{"formula": "AgSc2O2(PO4)", "sg": "P-1, no. 2", "xc": "r2SCAN+rVV10", "theoretical electronic band gap [eV]": 3.26}
{"formula": "BaCd2(AsO4)2", "sg": "R-3, no. 148", "xc": "r2SCAN meta-GGA", "ΔE_f [eV atom⁻¹]": -1.79}
{"formula": "Ti2MoCo4Al", "sg": "P4/mmm, no. 123", "case": "j: 0.0, double counting: fixed, bands: pbesol, kelvin: 600", "xc": "PBEsol+DMFT at 600 K with J = 0 eV and a fixed double counting, paramagnetic", "E_g (DMFT, paramagnetic) [eV]": 0.0, "ratio of the DMFT effective mass to the band mass": 1.36, "DMFT Sommerfeld coefficient C_el/T per formula unit [mJ/(mol K²)]": 45.0, "maximum persistent local magnetic moment along one axis in the paramagnetic state (DMFT) [μ_B]": 0.22, "largest DMFT instantaneous on-site magnetic moment (z component) [μ_B]": 1.62}
{"formula": "Nb2FeC", "sg": "R-3m, no. 166", "xc": "DFT (PBEsol)", "cell volume per atom [A^3/atom]": 13.2}
{"formula": "Cs2KNbSe4", "sg": "P2_12_12_1, no. 19", "xc": "HSEsol", "ΔE_f [eV atom⁻¹]": -1.28}
{"formula": "CrVTe4", "sg": "P-6m2, no. 187", "xc": "r2SCAN+rVV10", "max. atomic moment [μ_B]": 2.85, "volume magnetization μ_0M [T]": 0.07, "modulus of the electron spin polarization P(E_F) [%]": 20, "E(lowest non-FM order) − E(FM) [meV per magnetic atom]": -36}
{"formula": "Ga4Ge3", "sg": "C2/m, no. 12", "xc": "r2SCAN meta-GGA", "crystal density [g/cc]": 5.59, "energy relative to competing phases [meV atom⁻¹]": 57, "cohesive energy of the solid [eV atom⁻¹]": 3.23, "D(E_F) [per eV per atom]": 0.18}
{"formula": "cubic perovskite KMgH3", "xc": "r2SCAN meta-GGA", "H2 release energy [eV per molecule]": 1.13, "mass of H2 liberated in step 1 per unit mass of starting material [%]": 0.76}
{"formula": "CaCu3HfTc3O12", "sg": "R-3, no. 148", "xc": "HSE06 hybrid DFT", "theoretical smallest direct gap [eV]": 2.44, "crystal density [g/cc]": 6.90, "energy relative to competing phases [meV atom⁻¹]": 13}
{"formula": "FeB3", "sg": "P2_1/m, no. 11", "xc": "r2SCAN meta-GGA", "max. atomic moment [μ_B]": 0.59, "volume magnetization μ_0M [T]": 0.00, "modulus of the electron spin polarization P(E_F) [%]": 0.00, "E(lowest non-FM order) − E(FM) [meV per magnetic atom]": -36}
{"formula": "Cu4(SO4)Se", "sg": "P4/nbm, no. 125", "xc": "r2SCAN+rVV10", "total magnetic moment per atom [μB/atom]": 0.00}
{"formula": "CuZnP", "sg": "F-43m", "case": "no spin", "xc": "r2SCAN+rVV10", "cell volume per atom [A^3/atom]": 14.7}
{"formula": "In2TeS4", "sg": "I4/m", "xc": "r2SCAN+rVV10", "crystal density [g/cc]": 4.51, "energy relative to competing phases [meV atom⁻¹]": 48, "cohesive energy of the solid [eV atom⁻¹]": 3.38}
{"formula": "CuBi", "sg": "Pmma, no. 51", "xc": "optB86b-vdW", "total magnetic moment per atom [μB/atom]": 0.00}
{"formula": "Bi2HgO6", "sg": "P4_2/mnm, no. 136", "xc": "r2SCAN meta-GGA", "total magnetic moment per atom [μB/atom]": 0.00}
{"formula": "SrCuIn5", "sg": "Amm2, no. 38", "case": "treated as non-magnetic", "xc": "r2SCAN meta-GGA", "crystal density [g/cc]": 6.72, "cohesive energy of the solid [eV atom⁻¹]": 2.83, "D(E_F) [per eV per atom]": 0.311}